Calculated properties

We ran r2SCAN-D4//ωB97X-D3(BJ) on the reaction CO(OH)₂(g) + e⁻ → HOCO⁺(g) + OH(g) + 2e⁻ (parent molecule: carbonic acid) and found that its thermodynamic threshold (T = 0 K) is 12.76 eV.
When the gas-phase reaction RuF6 + NH3 → RuF5(NH2) + HF is calculated with ωB97M(2)//PBE0-D3(BJ) (remark: not checked against measurements; the functionals disagree widely), the reaction enthalpy at 298 K is -108.0 kJ/mol.
When a Ge atom (bonded to 1 H at 1.53 Å and 3 Ge at 2.40 to 2.43 Å; 2.3 Å into the Ge from the interface) in a stack of GeO2 on Ge(001) (model 2) is calculated with HSE06 ΔSCF (remark: atoms' shifts narrowly missed their lab check; one small model of the interface), the ΔEB(Ge 2p) referenced to the average line position inside the germanium is -0.14 eV.
We ran transition-state theory on r2SCAN+rVV10 on one H2 molecule in amorphous Si2N2O (remark: not checked against measurements; a learned potential made the glass; uncertain by an order of magnitude or more; a real film may be far more permeable) and found that its dilute-gas permeability at 25 °C (log10 of the value in mol/(m s Pa), median of 5 cells) is -35.4, its dilute-gas permeability at 200 °C (log10 of the value in mol/(m s Pa), median of 5 cells) is -27.3, its dilute-gas permeability at 400 °C (log10 of the value in mol/(m s Pa), median of 5 cells) is -23.2 and its dilute-gas permeability at 900 °C (log10 of the value in mol/(m s Pa), median of 5 cells) is -19.0.
When a gold-on-indium substitution (Au_{In}) in zinc-blende indium phosphide [F4̄3m, cubic] is calculated with DD-RSH-CAM (remark: may be too deep), the zero-phonon energy for hole capture at a centre of charge -2 is 0.92 eV, the Franck–Condon relaxation energy on hole trapping by the -2 charge state is 0.13 eV, the ⟨ħω⟩ (h⁺ capture, initial q = -2) is 24 meV, the lower bound on the Huang–Rhys factor S for hole capture in charge state -2 is 5.5, the crossing-point barrier for nonradiative multiphonon hole capture by the center in charge state -2 is 1.17 eV and the luminescence peak if a centre of charge -2 captures a hole radiatively is 0.79 eV.
We ran r2SCAN with a full core hole on an O atom (neighbours In at 2.16 Å (which has 5 O), In at 2.16 Å (6 O), In at 2.19 Å (5 O), In at 2.29 Å (5 O)) in amorphous 10:1:1 indium-gallium-zinc oxide (defect-free, melt-quenched sample 3, broadened by 1 eV, energy scale aligned to the experimental peak of ZnO) (remark: such values missed their lab check; a learned potential made the glass) and found that its leading-edge position of the O K-edge XAS at σ_abs = 0.25 Mb is 531.70 eV, its O K-edge XAS centroid (528–548 eV) is 538.02 eV, its O K-edge NEXAFS peak position (1st of 2) is 533.3 eV and its position of the 2nd of 2 oxygen K-edge absorption peaks is 536.1 eV.
When the etch step (*O)3Si(OH) + H3PO4(g) → (*O)2Si(OH)(OPO(OH)2) + *OH (H3PO4 breaking the Si-O back bond) on α-cristobalite SiO₂(101) surface with 4.9 single silanols/nm² (1.63 nm² surface cell) is calculated with r2SCAN+rVV10, the E_HOMO (slab, before reaction, vs. vacuum) is -8.31 eV, the vacuum-aligned LUMO level of the starting slab is -1.60 eV and the change in the slab's outward dipole per simulation cell on going from the unreacted surface to the saddle point is 0.29 e Å.
When Si_C at the Si-core Lomer edge dislocation in silicon carbide [F4̄3m, cubic] (Burgers vector 1/2⟨110⟩, line along ⟨110⟩, glide plane (001), core structure: 5/7 ring, one defect per 12.3 Å of line) is calculated with r2SCAN (remark: this method missed its lab check in Si; the crystal between the cell's cores is strongly sheared), the Eb to the dislocation (q = 0, Eb > 0 attractive) is 4.36 eV and the Eb to the dislocation (q = +1, Eb > 0 attractive) is 4.67 eV.
We ran PBEsol on anatase TiO2 with 2 Y for Ti and 1 O vacancy in 8 formula units (lowest arrangement found, stress-free, space group P1, the ideal anatase cell's axes a ≤ b, single domain at 0 K and fixed strain) (remark: the same calculation in r2SCAN+rVV10 missed its lab check; the anatase cell is probably only metastable; the anatase cell is partly reconstructed) and found that its average static dielectric constant is 21.6, its static κ along the a axis is 18.8, its static relative permittivity along the b axis is 24.3 and its zero-frequency relative permittivity for E ∥ c is 21.7.
We ran r2SCAN+rVV10 on the 12-cation-layer free-standing (112̄0) slab of hexagonal wurtzite AlN (P63mc) (clean slab) (remark: not checked against measurements; the k-mesh can miss a band edge) and found that its ionisation energy I (mean of top and bottom faces) is 6.11 eV, its electron affinity referenced to the mean vacuum level of the two surfaces is 2.36 eV and its calculated bandgap (counting any surface states) is 3.75 eV.
When [In(HO₂)₂(H₂O)₅]⁺(aq) + HO₂⁻(aq) ⇌ [In(HO₂)₃(H₂O)₃](aq) + 2 H₂O (ligand, in any protonation state: peroxide) is calculated with DLPNO-CCSD(T)/CBS//B3LYP-D4 plus ωB97M-V/SMD solvation with no outer waters (remark: the same calculation in ωB97M-V/SMD missed its lab check; the method's mean absolute error on like measurements is 9.5 log units), the decadic logarithm of the complexation constant at 25 °C is 16.9.
We ran r2SCAN on amorphous indium gallium zinc oxide (In:Ga:Zn = 2:2:1 in atomic ratio) with interstitial hydrogen (-1 charge state, H–Ga bond length 1.57 Å, shortest H···O distance 2.74 Å) (remark: a learned potential made the glass; this method's wavenumbers just missed their lab check) and found that its highest harmonic vibrational frequency of H is 1841 1/cm and its Bader charge of H is -0.42 e.
When the gas-phase dissociative ionization e⁻ + WCl4 → WCl3⁺ + Cl + 2 e⁻ is calculated with B2GP-PLYP-D3(BJ)//ωB97X-D3(BJ) (remark: not checked against measurements; a ground state's spin is unsure), the thermodynamic threshold (T = 0 K) is 12.05 eV.
When two H trapped at one O vacancy in amorphous In–Ga–Zn–O with an In:Ga:Zn cation ratio of 3:1:2 (EF at the CBM, chemical potentials referenced to ½O₂ and ½H₂) is calculated with r2SCAN (remark: a learned potential made the glass; not checked against measurements), the std. dev. of formation energy over sites, q = +2 is 0.45 eV and the std. dev. of formation energy over sites, q = 0 is 0.36 eV.
We ran r2SCAN on r2SCAN+rVV10 geometries on a surface O atom (bonded to Ga, and to Si of the adsorbate; 1.0 Å below the adsorbate-free surface's top heavy atom) beside reacted SiCl4 (split into Cl3Si (on O) and Cl (on Ga)) on a-InGaZnO₄ (6.9 OH/nm²) (coverage = 0.86/nm2) (remark: one small patch, and a learned potential made the glass; the surface is metastable, as it has a lower form; other products may be lower) and found that its ground-state Bader charge of O is -1.50 e and its O Bader charge (core-hole state, incl. hole charge) is -0.87 e.
We ran PBEsol ΔSCF on HSE06 geometries on the mean line of the regular In atoms inside the In0.5Ga0.5As in a stack of cation-terminated In₀.₅Ga₀.₅As(001)/Al₂O₃ heterostructure (remark: one small model of the interface; the alloy is an ordered stand-in) and found that its In 3d ΔBE, solid (vs. In₀.₅Ga₀.₅As VBM) minus InCl₃ gas (vs. vacuum level) is -8.98 eV.
We ran LAK on r2SCAN geometries on 4H-SiC (P63mc) doped with 7.6×10²⁰ cm⁻³ Sn (1.56% of the C sublattice) (periodic neutral impurity centers of 3m symmetry, hexagonal site with a first shell of 4 Si, pristine r2SCAN lattice vectors, non-SOC calculation) (remark: the same calculation in HSE06 missed its lab check; another form is close in energy, and other methods may prefer it; other states lie between the host-like edges) and found that its calculated bandgap shift upon doping, measured between the host-like band edges is 0.086 eV.
We ran DD-r2SCAN on Hg on Si's site in zinc-blende SiGe [F-43m] (an ordered alloy, in its lowest form at each charge) (remark: the spin is unsure; not checked against measurements) and found that its relaxation volume in charge state 0 is 11.0 Å^3, its dE_f/dε for biaxial strain in the (001) plane, tension positive, q = 0 is -77 meV/%, its strain derivative of the defect formation energy for uniaxial stress along [110] (tensile strain positive), charge state 0, minimum over defect orientations is -65 meV/% and its maximum ∂E_form/∂ε over orientations, uniaxial tension along [110] with lateral relaxation, charge state 0 is -9 meV/%.
We ran PBEsol on Ta₃Ge [I4̄, tetragonal] (r2SCAN-optimized geometry) and found that its average Fermi velocity is 1.78 ×10⁵ m/s.
We ran B2GP-PLYP-D3(BJ)//ωB97X-D3(BJ) on gaseous butyrolactone (name: γ-butyrolactone) and found that its IP_vert is 10.36 eV and its adiabatic ionization energy (AIE) is 9.99 eV.
We ran transition-state theory on r2SCAN+rVV10 on the reaction N-H* + HfCl4 → N-HfCl3* + HCl at a full inhibitor layer of benzenethiol (bound by PhSH + NH2* → C6H5S* + NH3; 3.4 per nm²), less one molecule per cell, on amorphous Si3N4 with 4.3 NH2 and 4.3 NH per nm² (1.16 nm² cell, gas at 10 Pa) (remark: not checked against measurements; its edge-sharing tetrahedra may be unusually reactive; one patch of a glass that a learned potential made; the slab has a lower form; with estimated vibrations) and found that its log10 of the site-normalized net reaction rate in s⁻¹ at 150 °C, with competing channels neglected is -5.0, its log10 of the site-normalized net reaction rate in s⁻¹ at 250 °C, with competing channels neglected is -3.1 and its log10 of the site-normalized net reaction rate in s⁻¹ at 350 °C, with competing channels neglected is -2.9.
When wurtzite GaN with 25% Gd on the cation sublattice (fully relaxed, single Ga₃₆Gd₁₂N₄₈ SQS) is calculated with r2SCAN (remark: not checked against measurements), the static dielectric constant perpendicular to c at fixed strain is 11.51 and the static k value along c at fixed strain is 13.87.
We ran transition-state theory on rev-vdW-DF2//r2SCAN+rVV10 on (cyclopentadienyl)tris(dimethylamido)hafnium adsorbed on a full inhibitor layer of trimethoxy(propyl)silane (bound by Si(nPr)(OMe)3 → SiC6H15O3* + ½ H2; 1.9 per nm²) on bare Ru(0001) (1.57 nm² cell, gas at 10 Pa) (remark: not checked against measurements; with estimated vibrations) and found that its lg θeq for molecular adsorption at 250 °C, with no reactions considered is -9.8.
When Hf(NMe2)4 adsorbed on bare RuO2(110) (coverage 0.85 per nm², reacted: its Hf on 3 O and 1 Ru, 2 of its N on 1 Ru, rearranged, and in the adsorbate 1 N-N bond formed) is calculated with vdW-DF2 (remark: the same calculation in r2SCAN+rVV10 missed its lab check; other products may be lower), the E_ads for reactive adsorption from the gas phase (negative if exothermic) is -3.50 eV.
When single Sc atom on freestanding 1T-PtSe₂ monolayer with one Se vacancy in the top Se layer is calculated with rev-vdW-DF2 on r2SCAN+rVV10 geometries (remark: not checked against measurements; from below, a trap on the path costs more to leave; leaving the opening costs more), the through-layer migration barrier for an atom landing on the upper face, relative to its landing site is 1.11 eV and the Ea for penetration of the sheet from below, from the landing site is 0.07 eV.
We ran HSE06 on Al₀.₆₇Sc₀.₃₃N:As (wurtzite, 4.17% of anion sites substituted) (fully relaxed, single Al₃₂Sc₁₆N₄₆As₂ SQS, single domain) (remark: not checked against measurements) and found that its second-order elastic constant C11 is 300 GPa, its second-order elastic constant C12 is 144 GPa, its second-order elastic constant C13 is 117 GPa, its second-order elastic constant C33 is 239 GPa and its second-order elastic constant C44 is 93 GPa.
When a single Ru adatom on Mo(110) with Ta in a quarter of its top layer is calculated with r2SCAN+rVV10 (remark: not checked against measurements; the added element's arrangement is assumed), the Ed (hopping, easiest direction) is 0.872 eV.
When an In atom (bonded to 6 O at 2.09 to 2.24 Å) in amorphous 5:1:3 indium-gallium-zinc oxide (melt-quench model no. 3, without defects) is calculated with HSE06 on r2SCAN geometries (remark: such values missed their lab check, which had only other elements; a learned potential made the glass), the indium-115 quadrupolar coupling C_Q is 149 MHz.
We ran r2SCAN on an O atom (of a hydroxyl; neighbours Ga at 1.89 Å (which has 5 O), Zn at 1.93 Å (4 O); H at 0.995 Å; 0.99 Å from the defect) at interstitial H (charge +1; as a hydroxyl; nearest metals Ga at 2.3 Å, Zn at 2.4 Å, Ga at 2.8 Å, In at 3.1 Å and Zn at 3.2 Å) in amorphous 4:2:3 indium-gallium-zinc oxide (remark: not checked against measurements; a learned potential made the glass; without the cell's charged background, about 0.2 eV higher per unit of positive charge; with the core hole its sign may differ) and found that its initial-state chemical shift of the O 1s binding energy from its mean in the defect-free film is 0.68 eV and its initial-state ΔBE(O 1s) vs. the same atom without the defect is 0.63 eV.
We ran rev-vdW-DF2//r2SCAN+rVV10 on the etch step (*Si)3SiH + CF2(g) → (*Si)2SiH-CF2-*Si (CF2 inserting into the Si-Si back bond) on (111) surface of silicon with one H atop every top-layer Si atom (1.15 nm² surface cell) (remark: not checked against measurements) and found that its binding energy of the reactant on the surface before reaction (negative if bound) is -0.11 eV and its product energy with respect to the separated reactants is -1.13 eV.
When the reaction MoO2Br2* + SiI3* → MoO2Br* + SiBrI3* on Si-terminated tetragonal MoSi2(112) is calculated with harmonic transition-state theory on rev-vdW-DF2 (remark: this method missed its lab check on barriers; the surface itself rearranges; further bonds break past the saddle), the log10(k_rev/s⁻¹) at 300 °C, per site at unit coverages is 12.4.
When the gas-phase dissociative ionization e⁻ + TiFCl → TiF + Cl⁺ + 2 e⁻ is calculated with CCSD(T)//ωB97X-D3(BJ) (remark: not checked against measurements), the thermodynamic threshold (T = 0 K) is 17.98 eV.